r²SCAN+rVV10 shifted to the HSE06 gap gives K2Ag2CaCl6 (C2/m) an onset of direct absorption at 1 per μm of 4.71 eV, a calculated onset above band gap of 0.29 eV, an onset of direct absorption at 10 per μm of 5.51 eV, a direct absorption at 589 nm of 0.00 per μm and an efficiency of an ideal solar cell 0.5 μm thick by direct absorption of 0.0 %.
r²SCAN+rVV10 shifted to the HSE06 gap gives C7H4Cu2N6 (P2_12_12_1) an onset of direct absorption at 1 per μm of 3.03 eV, a calculated onset above band gap of 0.00 eV, an onset of direct absorption at 10 per μm of 3.43 eV, a direct absorption at 589 nm of 0.00 per μm and an efficiency of an ideal solar cell 0.5 μm thick by direct absorption of 3.8 %.
r²SCAN shifted to the HSE06 gap gives KLi2RhF6 (C2/c) an onset of direct absorption at 1 per μm of 4.69 eV, a calculated onset above band gap of 0.14 eV, an onset of direct absorption at 10 per μm of 7.74 eV, a direct absorption at 589 nm of 0.00 per μm and an efficiency of an ideal solar cell 0.5 μm thick by direct absorption of 0.0 %.
r²SCAN shifted to the HSE06 gap gives Na3Li2AtO6 (C2/m) an onset of direct absorption at 1 per μm of 3.30 eV, a calculated onset above band gap of 0.43 eV, an onset of direct absorption at 10 per μm of 3.58 eV, a direct absorption at 589 nm of 0.00 per μm and an efficiency of an ideal solar cell 0.5 μm thick by direct absorption of 2.3 %.
r²SCAN+rVV10 shifted to the HSE06 gap predicts that C14H20N2NiO8S2 (P-1) has an onset of direct absorption at 1 per μm of 4.22 eV, a calculated onset above band gap of 0.30 eV, an onset of direct absorption at 10 per μm of 4.40 eV, a direct absorption at 589 nm of 0.00 per μm and an efficiency of an ideal solar cell 0.5 μm thick by direct absorption of 0.0 %.
r²SCAN+rVV10 shifted to the HSE06 gap gives CsCuZnSe2 (Cmme) an onset of direct absorption at 1 per μm of 3.37 eV, a calculated onset above band gap of 0.33 eV, an onset of direct absorption at 10 per μm of 3.94 eV, a direct absorption at 589 nm of 0.00 per μm and an efficiency of an ideal solar cell 0.5 μm thick by direct absorption of 1.8 %.
r²SCAN shifted to the HSE06 gap predicts that Rb2KScF6 (P21/c) has an onset of direct absorption at 1 per μm of 9.09 eV, a calculated onset above band gap of 0.19 eV, an onset of direct absorption at 10 per μm of 9.44 eV, a direct absorption at 589 nm of 0.00 per μm and an efficiency of an ideal solar cell 0.5 μm thick by direct absorption of 0.0 %.
r²SCAN shifted to the HSE06 gap predicts that MgAu2(SO4)4 (Fdd2) has an onset of direct absorption at 1 per μm of 3.71 eV, a calculated onset above band gap of 0.12 eV, an onset of direct absorption at 10 per μm of 3.80 eV, a direct absorption at 589 nm of 0.00 per μm and an efficiency of an ideal solar cell 0.5 μm thick by direct absorption of 0.6 %.
r²SCAN+rVV10 shifted to the HSE06 gap gives PtF4 (P2/c) an onset of direct absorption at 1 per μm of 3.79 eV, a calculated onset above band gap of 0.21 eV, an onset of direct absorption at 10 per μm of 4.34 eV, a direct absorption at 589 nm of 0.00 per μm and an efficiency of an ideal solar cell 0.5 μm thick by direct absorption of 0.3 %.
r²SCAN shifted to the HSE06 gap predicts that Cs2TlIn3F12 (R-3m) has an onset of direct absorption at 1 per μm of 5.31 eV, a calculated onset above band gap of 0.07 eV, an onset of direct absorption at 10 per μm of 5.58 eV, a direct absorption at 589 nm of 0.00 per μm and an efficiency of an ideal solar cell 0.5 μm thick by direct absorption of 0.0 %.
r²SCAN shifted to the HSE06 gap gives Li2SiSeS2 (Cmc2_1) an onset of direct absorption at 1 per μm of 4.18 eV, a calculated onset above band gap of 0.22 eV, an onset of direct absorption at 10 per μm of 4.69 eV, a direct absorption at 589 nm of 0.00 per μm and an efficiency of an ideal solar cell 0.5 μm thick by direct absorption of 0.0 %.
r²SCAN shifted to the HSE06 gap predicts that Cs4Rb2Zn2O5 (C2/m) has an onset of direct absorption at 1 per μm of 3.20 eV, a calculated onset above band gap of 0.16 eV, an onset of direct absorption at 10 per μm of 4.69 eV, a direct absorption at 589 nm of 0.00 per μm and an efficiency of an ideal solar cell 0.5 μm thick by direct absorption of 2.6 %.
r²SCAN shifted to the HSE06 gap gives RaPb(BO3)2 (R-3) an onset of direct absorption at 1 per μm of 3.87 eV, a calculated onset above band gap of 0.43 eV, an onset of direct absorption at 10 per μm of 4.38 eV, a direct absorption at 589 nm of 0.00 per μm and an efficiency of an ideal solar cell 0.5 μm thick by direct absorption of 0.1 %.
r²SCAN shifted to the HSE06 gap+SOC predicts that Pb3(SeO3)2I2 (C2/c) has an onset of direct absorption at 1 per μm of 3.24 eV, a calculated onset above band gap of 0.08 eV, an onset of direct absorption at 10 per μm of 3.49 eV, a direct absorption at 589 nm of 0.00 per μm and an efficiency of an ideal solar cell 0.5 μm thick by direct absorption of 2.5 %.
r²SCAN+rVV10 shifted to the HSE06 gap gives C3H5N3O4S (P-1) an onset of direct absorption at 1 per μm of 6.10 eV, a calculated onset above band gap of 0.04 eV, an onset of direct absorption at 10 per μm of 6.18 eV, a direct absorption at 589 nm of 0.00 per μm and an efficiency of an ideal solar cell 0.5 μm thick by direct absorption of 0.0 %.
r²SCAN shifted to the HSE06 gap predicts that AlSnTaO6 (P-31c) has an onset of direct absorption at 1 per μm of 5.14 eV, a calculated onset above band gap of 0.77 eV, an onset of direct absorption at 10 per μm of 5.38 eV, a direct absorption at 589 nm of 0.00 per μm and an efficiency of an ideal solar cell 0.5 μm thick by direct absorption of 0.0 %.
r²SCAN+rVV10 shifted to the HSE06 gap gives Ra2AtBrF2 (P4mm) an onset of direct absorption at 1 per μm of 4.82 eV, a calculated onset above band gap of 0.04 eV, an onset of direct absorption at 10 per μm of 5.60 eV, a direct absorption at 589 nm of 0.00 per μm and an efficiency of an ideal solar cell 0.5 μm thick by direct absorption of 0.0 %.
r²SCAN+rVV10 shifted to the HSE06 gap predicts that VO2F (Pbcm) has an onset of direct absorption at 1 per μm of 4.53 eV, a calculated onset above band gap of 0.15 eV, an onset of direct absorption at 10 per μm of 4.85 eV, a direct absorption at 589 nm of 0.00 per μm and an efficiency of an ideal solar cell 0.5 μm thick by direct absorption of 0.0 %.
r²SCAN+rVV10 shifted to the HSE06 gap predicts that CaPb2SnCl8 (P2/m) has an onset of direct absorption at 1 per μm of 4.05 eV, a calculated onset above band gap of 0.33 eV, an onset of direct absorption at 10 per μm of 4.18 eV, a direct absorption at 589 nm of 0.00 per μm and an efficiency of an ideal solar cell 0.5 μm thick by direct absorption of 0.0 %.
r²SCAN+rVV10 shifted to the HSE06 gap predicts that LiAuBr2 (R-3m) has an onset of direct absorption at 1 per μm of 4.32 eV, a calculated onset above band gap of 0.69 eV, an onset of direct absorption at 10 per μm of 4.88 eV, a direct absorption at 589 nm of 0.00 per μm and an efficiency of an ideal solar cell 0.5 μm thick by direct absorption of 0.0 %.
r²SCAN+U shifted to the HSE06 gap predicts that LaMgFeSnO6 (Pc) has an onset of direct absorption at 1 per μm of 3.83 eV, a calculated onset above band gap of 0.07 eV, an onset of direct absorption at 10 per μm of 4.43 eV, a direct absorption at 589 nm of 0.00 per μm and an efficiency of an ideal solar cell 0.5 μm thick by direct absorption of 0.2 %.
r²SCAN shifted to the HSE06 gap predicts that BaPd(NO2)4·H2O (P21/c) has an onset of direct absorption at 1 per μm of 3.89 eV, a calculated onset above band gap of 0.03 eV, an onset of direct absorption at 10 per μm of 4.24 eV, a direct absorption at 589 nm of 0.00 per μm and an efficiency of an ideal solar cell 0.5 μm thick by direct absorption of 0.1 %.
r²SCAN shifted to the HSE06 gap gives BaCa2MoN4 (Pbca) an onset of direct absorption at 1 per μm of 3.44 eV, a calculated onset above band gap of 0.03 eV, an onset of direct absorption at 10 per μm of 3.57 eV, a direct absorption at 589 nm of 0.00 per μm and an efficiency of an ideal solar cell 0.5 μm thick by direct absorption of 1.5 %.
r²SCAN shifted to the HSE06 gap predicts that PaVSiO6 (P312) has an onset of direct absorption at 1 per μm of 2.91 eV, a calculated onset above band gap of 0.15 eV, an onset of direct absorption at 10 per μm of 3.51 eV, a direct absorption at 589 nm of 0.00 per μm and an efficiency of an ideal solar cell 0.5 μm thick by direct absorption of 5.6 %.
r²SCAN+rVV10 shifted to the HSE06 gap gives C6H12FeN8O8 (P-1) an onset of direct absorption at 1 per μm of 2.90 eV, a calculated onset above band gap of 0.01 eV, an onset of direct absorption at 10 per μm of 2.92 eV, a direct absorption at 589 nm of 0.00 per μm and an efficiency of an ideal solar cell 0.5 μm thick by direct absorption of 5.8 %.
r²SCAN+rVV10 shifted to the HSE06 gap predicts that LiSrSeBr (R-3m) has an onset of direct absorption at 1 per μm of 4.57 eV, a calculated onset above band gap of 0.25 eV, an onset of direct absorption at 10 per μm of 4.93 eV, a direct absorption at 589 nm of 0.00 per μm and an efficiency of an ideal solar cell 0.5 μm thick by direct absorption of 0.0 %.
r²SCAN+rVV10 shifted to the HSE06 gap predicts that Si3CCl8 (P-1) has an onset of direct absorption at 1 per μm of 6.11 eV, a calculated onset above band gap of 0.31 eV, an onset of direct absorption at 10 per μm of 7.06 eV, a direct absorption at 589 nm of 0.00 per μm and an efficiency of an ideal solar cell 0.5 μm thick by direct absorption of 0.0 %.
r²SCAN+rVV10 shifted to the HSE06 gap predicts that TlLaGeS4 (P2_1/m) has an onset of direct absorption at 1 per μm of 3.42 eV, a calculated onset above band gap of 0.53 eV, an onset of direct absorption at 10 per μm of 3.94 eV, a direct absorption at 589 nm of 0.00 per μm and an efficiency of an ideal solar cell 0.5 μm thick by direct absorption of 2.0 %.
r²SCAN shifted to the HSE06 gap predicts that K7(P6O18)(NO3)·H2O (P1) has an onset of direct absorption at 1 per μm of 6.38 eV, a calculated onset above band gap of 0.56 eV, an onset of direct absorption at 10 per μm of 7.07 eV, a direct absorption at 589 nm of 0.00 per μm and an efficiency of an ideal solar cell 0.5 μm thick by direct absorption of 0.0 %.
r²SCAN shifted to the HSE06 gap predicts that CuSO4·H2O (P-1) has an onset of direct absorption at 1 per μm of 4.23 eV, a calculated onset above band gap of 0.03 eV, an onset of direct absorption at 10 per μm of 4.55 eV, a direct absorption at 589 nm of 0.00 per μm and an efficiency of an ideal solar cell 0.5 μm thick by direct absorption of 0.0 %.
r²SCAN shifted to the HSE06 gap predicts that K2NbOF5 (I4) has an onset of direct absorption at 1 per μm of 6.80 eV, a calculated onset above band gap of 0.18 eV, an onset of direct absorption at 10 per μm of 7.50 eV, a direct absorption at 589 nm of 0.00 per μm and an efficiency of an ideal solar cell 0.5 μm thick by direct absorption of 0.0 %.
r²SCAN+rVV10 shifted to the HSE06 gap gives CdTcCl6 (P-31m) an onset of direct absorption at 1 per μm of 3.09 eV, a calculated onset above band gap of 0.10 eV, an onset of direct absorption at 10 per μm of 3.39 eV, a direct absorption at 589 nm of 0.00 per μm and an efficiency of an ideal solar cell 0.5 μm thick by direct absorption of 3.6 %.